First-principles data

When Cs16Ag7Bi8InBr48 (space group R3) is calculated with HSEsol, the net magnetization is 0.00 μ_B/atom. When orthorhombic MgIr3Ge2 (space group Pnma, #62) is calculated with r2SCAN, the net magnetization is 0.00 μ_B/atom.